## silylation channel of the gas-phase SiBr₄ + SiH₄ reaction leading to SiH₃SiBr₃ + HBr
ωB97M-V//ωB97X-D3(BJ) results
remark: not checked against measurements
reaction enthalpy at 298 K: 77.1 kJ/mol
Gibbs energy of reaction at 100 °C and 1 bar: 68.7 kJ/mol
Gibbs energy of reaction at 200 °C and 1 bar: 66.5 kJ/mol
Gibbs energy of reaction at 300 °C and 1 bar: 64.1 kJ/mol
Gibbs energy of reaction at 400 °C and 1 bar: 61.7 kJ/mol

## gas-phase dissociative ionization e⁻ + GaH2(NMe3) → GaH(NMe3)⁺ + H + 2 e⁻
CCSD(T)//ωB97X-D3(BJ) results
remark: not checked against measurements
thermochemical threshold energy at 0 K: 8.72 eV